compound	case	theory	remark	defect level (0/-1) above EV of a-Si₃N₄ [eV]
V_N near the SiO₂/Si₃N₄ interface	d = 0.7 Å from interface 1 into a-Si₃N₄, local coordination 3 × Si	HISS	one site in one model; a metastable level in HSE06; the same calculation in HSE06 missed its lab check	3.38